DFT results

At the r2SCAN+rVV10 level, the (103) surface of BaCa2Ru2O7 (P42/mnm) shows a work function of 3.6 eV.